DFT results

* the (22-41)[1-100] symmetric tilt grain boundary in hcp Zr: RPBE (remark: the same calculation in r2SCAN missed its lab check; may depend on the cell's size; the boundary is a wide layer) grain boundary energy 0.532 J/m^2